Simulation summary

According to MACE-MPA-0 (machine-learned potential), Pb5CdS5Se (No. 156) ([0001] axis strained by +2%, remaining dimensions unchanged) has an E_strain of 1.809 meV per atom and a uniaxial tensile stress (negative in compression) of 0.997 GPa. At the MACE-MPA-0 (machine-learned potential) level, Sr2OIBr (No. 46) (ε_biax = -0.75% in the (100) plane) shows an E_strain of 0.564 meV per atom and a mean biaxial stress (tension positive) of -0.393 GPa. According to DFT-PBEsol, In5Ga2Sb3As4 (R3m) (-1.2% uniaxial strain along [0001]) has an E_strain of 1.110 meV per atom and a uniaxial tensile stress (negative in compression) of -1.001 GPa. At the DFT-PBEsol level, KSeO2F (No. 11) (+0.8% [100] uniaxial strain) shows an E_strain of 0.135 meV per atom and a uniaxial tensile stress (negative in compression) of 0.289 GPa.